DD-RSH-CAM + a hydrogenic model with r²SCAN's band mass gives K at an interstitial site in cubic AlAs (remark: a lower state may be missing; this method missed its lab check) a (+/0) CTL above the VBM of 2.19 eV and a (+/0) CTL below the CBM of 0.04 eV.
DD-r²SCAN gives an Os-on-Al substitution in alpha-Al<sub>2</sub>O<sub>3</sub> (#167) (total spin moment of 1 μB in the -2 charge state and 0 μB in the -3 charge state) (remark: one charge is never the lowest (negative U)) a (2-/3-) CTL above the VBM of 8.46 eV and a (2-/3-) CTL below the CBM of 1.69 eV.
HSE predicts that a Pt substitutional adjacent to a Sn substitutional in c-Si (total spin moment of 0 μB in the +2 charge state and 1 μB in the +1 charge state) has a (2+/+) CTL above the VBM of 0.04 eV and a (2+/+) CTL below the CBM of 1.10 eV.
DD-RSH-CAM gives Li on Si's site in GeSi3 (P-4m2) (an ordered alloy, on the 2g site with 2 Si + 2 Ge neighbours at a mean 2.38 Å) (remark: a charge may not be stable; this method missed its lab check) a (0/-) CTL above the VBM of 0.57 eV, a (0/-) CTL below the CBM of 0.32 eV, a (-/2-) CTL above the VBM of 0.74 eV and a (-/2-) CTL below the CBM of 0.16 eV.
r²SCAN+rVV10 with spin–orbit coupling gives an adatom of Co on free-standing monolayer 2H-WS2 (remark: such values missed their lab check) a (+/0) CTL above the VBM of 0.65 eV, a (+/0) CTL below the CBM of 1.06 eV, a CTL (+1/0) w.r.t. vacuum of -5.08 eV, a (0/-) CTL above the VBM of 1.58 eV, a (0/-) CTL below the CBM of 0.13 eV and a CTL (0/-1) w.r.t. vacuum of -4.14 eV.
r²SCAN+rVV10 with spin–orbit coupling predicts that interstitial Pd inside the layer in free-standing monolayer 2H-MoS2 (remark: the same atoms are lower as another defect; such values missed their lab check) has a (0/-) CTL above the VBM of 1.60 eV, a (0/-) CTL below the CBM of 0.13 eV and a CTL (0/-1) w.r.t. vacuum of -4.53 eV.
HSE gives a C-on-Sb substitution in orthorhombic Sb<sub>2</sub>Se<sub>3</sub> (4c Wyckoff site, 5 Se neighbors, mean distance 2.84 Å) (remark: not checked against measurements) a (+/0) CTL above the VBM of 0.99 eV, a (+/0) CTL below the CBM of 0.47 eV, a (0/-) CTL above the VBM of 1.29 eV and a (0/-) CTL below the CBM of 0.18 eV.
rev-vdW-DF2 gives a vacancy of Se beside a vacancy of Se across the layer in free-standing monolayer SnSe (puckered) (remark: such values missed their lab check) a (0/-) CTL above the VBM of 0.83 eV, a (0/-) CTL below the CBM of 0.18 eV and a CTL (0/-1) w.r.t. vacuum of -3.70 eV.
DD-RSH-CAM gives interstitial P in monoclinic ZrO2 (P21/c) (remark: a lower state may be missing; this method missed its lab check) a (3+/+) CTL above the VBM of 4.02 eV, a (3+/+) CTL below the CBM of 2.27 eV, a (+/-) CTL above the VBM of 4.87 eV, a (+/-) CTL below the CBM of 1.41 eV, a (-/3-) CTL above the VBM of 5.09 eV and a (-/3-) CTL below the CBM of 1.20 eV.
G0W0@r²SCAN + r²SCAN relaxation energies predicts that a Te substitutional in diamond-cubic Ge (remark: an unsure finite-size correction; spin-orbit coupling matters here, and is left out; not converged with the cell's size; not checked against measurements) has a (2+/+) CTL above the VBM of 0.55 eV and a (+/0) CTL above the VBM of 0.78 eV. In experiments on Ge (Fd-3m), the defect level below the conduction band is 0.3 eV (for Te, double donor, deeper level) and the defect level below the conduction band is 0.1 eV (for Te, donor).
DD-RSH-CAM gives a Cu-on-Mg substitution in Al<sub>2</sub>MgO<sub>4</sub> spinel (remark: less sure for a partly filled d or f shell; the host's gap may be too wide; this method missed its lab check) a (+/0) CTL above the VBM of 1.62 eV, a (+/0) CTL below the CBM of 7.62 eV, a (0/-) CTL above the VBM of 6.61 eV and a (0/-) CTL below the CBM of 2.63 eV.
r²SCAN with HSE06 band edges + a polaron self-interaction correction predicts that a B-on-In substitution in ordered In<sub>0.125</sub>Al<sub>0.875</sub>N (#8) (ordered phase of the alloy) (remark: may be too deep; a charge may not be stable; the host's gap may be too narrow) has a (+/0) CTL above the VBM of 0.07 eV and a (+/0) CTL below the CBM of 4.46 eV.
HSE gives a Ge-on-Y substitution in orthorhombic YF<sub>3</sub> (remark: the carriers may be the host's own; a charge may not be stable; the host's gap may be too narrow; this method missed its lab check) a (2-/3-) CTL above the VBM of 9.39 eV and a (2-/3-) CTL below the CBM of 0.87 eV.
HSE predicts that a Pb-on-B substitution in hexagonal BN (remark: spin-orbit coupling matters here, and is left out; the host's gap may be too narrow; this method missed its lab check) has a (+/0) CTL above the VBM of 1.35 eV, a (+/0) CTL below the CBM of 4.17 eV, a (0/-) CTL above the VBM of 2.13 eV and a (0/-) CTL below the CBM of 3.38 eV.
HSE gives an Y-on-Hf substitution in HfO<sub>2</sub> (#29) (total spin moment of 1 μB in the 0 charge state and 0 μB in the -1 charge state) (remark: the same atoms are lower as another defect; the host itself traps this carrier about as well) a (0/-) CTL above the VBM of 0.60 eV and a (0/-) CTL below the CBM of 5.49 eV.
r²SCAN gives a Mn-on-Si substitution in 3C-SiC (ground-state structure at each charge state q) (remark: not checked against measurements) a (0/-) CTL above the VBM of 1.51 eV, a pressure coefficient of the (0/-1) charge transition level with respect to the valence band edge of 11 meV/GPa and a pressure coefficient of the energy separation from the (0/-1) level up to the CBM of -14 meV/GPa.
HISS gives a Zn-on-La substitution in hexagonal La<sub>2</sub>O<sub>3</sub> (#164) (total spin moment of 1 μB in the -2 charge state and 0 μB in the -3 charge state) (remark: one charge is never the lowest (negative U); this method missed its lab check) a (2-/3-) CTL above the VBM of 4.99 eV and a (2-/3-) CTL below the CBM of 0.90 eV.
r²SCAN gives a vacancy of O next to a vacancy of O in MgO (Fm-3m) (in its lowest form at each charge) (remark: not checked against measurements) a (+/0) CTL above the VBM of 3.36 eV, a pressure coefficient of the (+1/0) charge transition level with respect to the valence band edge of -3 meV/GPa and a pressure coefficient of the energy separation from the (+1/0) level up to the CBM of 65 meV/GPa.
dielectric-dependent range-separated hybrid r²SCAN gives the O adatom on free-standing monolayer GeSe (puckered) (remark: one charge is never the lowest in HSE06 (negative U); an unsure charge correction; such values missed their lab check) a (-/2-) CTL above the VBM of 1.56 eV, a (-/2-) CTL below the CBM of 1.10 eV and a CTL (-1/-2) w.r.t. vacuum of -3.96 eV.
r²SCAN+rVV10 predicts that an interstitial atom of In sitting inside the free-standing InSe monolayer (remark: such values missed their lab check) has a (2+/+) CTL above the VBM of -0.78 eV, a (2+/+) CTL below the CBM of 2.85 eV and a CTL (+2/+1) w.r.t. vacuum of -7.04 eV.
HSE predicts that B at an interstitial site in rhombohedral YOF (remark: a lower state may be missing; a charge may not be stable; the host's gap may be too narrow; this method missed its lab check) has a (0/-) CTL above the VBM of 5.12 eV, a (0/-) CTL below the CBM of 1.51 eV, a (-/2-) CTL above the VBM of 5.16 eV and a (-/2-) CTL below the CBM of 1.47 eV.
G0W0@r²SCAN + r²SCAN relaxation energies predicts that a Ta-on-Cd substitution in zincblende CdS (#216) (remark: spin-orbit coupling matters here, and is left out; less sure for a partly filled d or f shell; an unsure finite-size correction; not converged with the cell's size; not checked against measurements) has a (3+/2+) CTL above the VBM of 1.36 eV.
r²SCAN+rVV10 with HSE06 band edges gives H at an interstitial site in 1T-HfS<sub>2</sub> a (+/-) CTL above the VBM of 1.60 eV and a (+/-) CTL below the CBM of 0.26 eV.
HSE predicts that an Au-on-Zn substitution in ordered inverse spinel SnZn<sub>2</sub>O<sub>4</sub> (#91) (4c Wyckoff site, 4 O neighbors, mean distance 1.99 Å) (remark: spin-orbit coupling matters here, and is left out; less sure for a partly filled d or f shell; the host's gap may be too narrow) has a (+/0) CTL above the VBM of 0.82 eV, a (+/0) CTL below the CBM of 2.51 eV, a (0/-) CTL above the VBM of 2.05 eV and a (0/-) CTL below the CBM of 1.28 eV.
HSE gives W on Se's site beside a vacancy of Se in the same plane in free-standing monolayer 2H-WSe2 (remark: such values missed their lab check) a (0/-) CTL above the VBM of 1.59 eV, a (0/-) CTL below the CBM of 0.48 eV and a CTL (0/-1) w.r.t. vacuum of -3.88 eV.
r²SCAN predicts that a vanadium-on-Si substitution in quartz (SiO<sub>2</sub>) (#154) (ground-state structure at each charge state q) (remark: not checked against measurements) has a (0/-) CTL above the VBM of 4.35 eV, a pressure coefficient of the (0/-1) charge transition level with respect to the valence band edge of 28 meV/GPa and a pressure coefficient of the energy separation from the (0/-1) level up to the CBM of 65 meV/GPa.
HSE predicts that a K-on-In substitution in GaInZnO<sub>4</sub> (#160) (remark: may be too deep; the host's gap may be too narrow) has a (0/-) CTL above the VBM of 0.21 eV, a (0/-) CTL below the CBM of 2.83 eV, a (-/2-) CTL above the VBM of 0.99 eV and a (-/2-) CTL below the CBM of 2.05 eV.
DD-RSH-CAM predicts that C at an interstitial site in zincblende Ge<sub>0.5</sub>Si<sub>0.5</sub> (#216) (remark: a lower state may be missing; this method missed its lab check) has a (+/0) CTL above the VBM of 0.30 eV, a (+/0) CTL below the CBM of 0.71 eV, a (0/-) CTL above the VBM of 0.86 eV and a (0/-) CTL below the CBM of 0.15 eV.
DD-RSH-CAM gives a Si-on-Ti substitution in cubic TiSrO<sub>3</sub> (#221) (remark: the carriers may be the host's own; a charge may not be stable) a (2+/0) CTL above the VBM of 1.36 eV and a (2+/0) CTL below the CBM of 2.91 eV.
G0W0@r²SCAN + r²SCAN relaxation energies predicts that Zn at an interstitial site in alpha-AlF<sub>3</sub> (remark: a lower state may be missing; the host's gap may be too narrow; not converged with the cell's size; not checked against measurements) has a (+/0) CTL above the VBM of 9.35 eV.
r²SCAN gives N on O's site in amorphous In-Ga-Zn oxide (In:Ga:Zn = 3:1:1) (at an O site originally bonded to Zn at 1.91 Å, Zn at 1.94 Å, In at 2.10 Å) (remark: a learned potential made the glass; not checked against measurements, and a related check on crystals missed; one site in one model; may include the glass's own relaxation; includes a lasting rearrangement of the glass; in a larger cell the conduction band may take its electrons) a (+/-) CTL above the VBM of 0.79 eV.
r²SCAN with HSE06 band edges + a hydrogenic model with r²SCAN's band mass gives Si at an interstitial site in orthorhombic Ta<sub>3</sub>N<sub>5</sub> (remark: a lower state may be missing) a (2+/+) CTL above the VBM of 2.26 eV, a (2+/+) CTL below the CBM of 0.01 eV, a (+/0) CTL above the VBM of 2.27 eV and a (+/0) CTL below the CBM of 0.00 eV.